DFT results

* HfSiO4 (I41/amd), -0.5% uniaxial strain along [001]: HSE06+BSE energy of the lowest bright exciton 6.599 eV, refractive index at 589 nm with excitons 2.016
* C$_{2}$ZnN$_{2}$ (I-42d), under 4 GPa pressure: HSE06+BSE (remark: doubtful: the result may have an error that comes from the set-up or the analysis) energy of the lowest bright exciton 5.404 eV
* LiH2I (P21/m): HSE06+BSE energy of the lowest bright exciton 4.649 eV, refractive index at 589 nm with excitons 2.005
* nitronium nitrate (N$_{2}$O$_{5}$) (P6$_{3}$/mmc), under 2 GPa pressure: G0W0+BSE energy of the lowest bright exciton 4.719 eV, refractive index at 589 nm with excitons 1.619
* CCl$_{2}$F$_{2}$ (Fdd2), under 3 GPa pressure: HSE06+BSE (remark: doubtful: the result may have an error that comes from the set-up or the analysis) energy of the lowest bright exciton 5.189 eV
* SrPbMo2O8 (I-4), +0.8% uniaxial strain along [001]: HSE06+BSE energy of the lowest bright exciton 3.706 eV, refractive index at 589 nm with excitons 2.264